ordered BaZr0.5Ti0.5O3 (space group P4mm) by PBE+U -> volume 14.3 Å³/atom
w-BN (space group P63mc), (11-20) surface, 12.8 Å film by DFT (PBEsol) (remark: doubtful: it includes the strain energy of another functional's geometry) -> surface energy 2.52 J/m2
Ag3Cu3Sn2 (space group Pmm2), Au substituting for Ag (site 1 of 2), 16.7% Au by DFT (PBE) -> lattice constant a 4.531 Å, lattice constant b 5.909 Å, lattice constant c 5.135 Å, mean distance from the doped site to its 12 nearest neighbours 2.932 Å, change in volume per atom 0.142 %
ScGe2SbTe5 (space group P3m1) by rev-vdW-DF2 -> lattice constant a 4.213 Å, lattice constant c 17.07 Å
Sc2InAl2N5 (space group R3m), Zn substituting for In, 1 in 4 by DFT (PBE) (remark: doubtful: it includes the strain energy of another functional's geometry) -> substitution energy -0.05 eV
zinc-blende BP (space group F-43m) by LAK -> calculated band gap 1.75 eV; vs measured: band gap = 2.0 eV (zinc blende)
ordered VSn0.5Ge0.5H (space group Pmm2) by DFT (PBE) -> volume 11.8 Å³/atom
Pd2GeSi (space group Pmn21), (100) surface, 5.2 Å film by DFT (PBEsol) -> mean distance to the nearest neighbour 2.409 Å, distance between the film's outermost nuclei 3.396 Å, shortest distance between two atoms 2.369 Å
Ir2Ni, (0001) film, about 13 Å thick ({111} on the underlying cubic axes) by DFT (PBE) -> calculated band gap 0.00 eV
In5AlN6 (space group Cm), Hg substituting for In (site 4 of 5), 1 in 15 by SevenNet-0 (machine-learned potential) -> substitution energy 2.58 eV
Si5GeN8 (space group Pm), neutral N vacancy (site 5 of 8), 28-atom cell, from the pure elements by PET-OMat-S (machine-learned potential) -> defect formation energy 4.87 eV
BiSb3Se3Te3 (space group P1), Va_Se⁰ center (next to 2 Bi and 4 Sb), supercell size: 30 atoms, reference: pure elements by PET-MAD-S 1.6 (machine-learned potential) (remark: doubtful: it includes the strain energy of another functional's geometry) -> defect formation energy 1.91 eV
ordered Ga0.5Al0.5P0.5Sb0.5 (11-20) (space group P3m1), 6.1 Å thick film by DFT (PBEsol) -> surface energy 0.55 J/m2
Ti5Ge3 (space group P6_3/mcm), Ti_i⁰ center, 32-site supercell, μ_Ti at the Ti-rich limit by DFT (PBE) -> defect formation energy 2.37 eV
ordered Mg0.2Cd0.6Hg0.2Te (space group Imm2), Va_Te⁰ center (site 3 of 5), simulation box of 30 atoms by DFT (PBE) -> mean outward shift of the defect site's first shell of neighbours -0.130 Å, largest shift of a host atom 0.903 Å
ordered Hf0.75Zr0.25O2 (space group I-42m) by DFT (PBEsol) -> volume 10.9 Å³/atom